Calculated properties

DFT-HSE06 gives P substituting for O in RuO3 (P6322) (1 in 18) an average DOS within approximately ±0.4 eV of the Fermi level of 0.287 states/eV per atom. WC predicts that a Cs-on-Ba substitution in Ba4SrB3N6 (Im-3m, cubic) (substitution level 1/8) has an average DOS within approximately ±0.4 eV of the Fermi level of 0.399 states/eV per atom. DFT-HSE06 predicts that a neutral Ga antisite on the Au site in AuGa2Se4 (P-42m, tetragonal) (periodic cell with 28 atoms) has an average DOS within approximately ±0.4 eV of the Fermi level of 0.292 states/eV per atom. DFT (LDA) predicts that NbPt3 (I4/mmm, tetragonal) has an average DOS within approximately ±0.4 eV of the Fermi level of 0.569 states/eV per atom.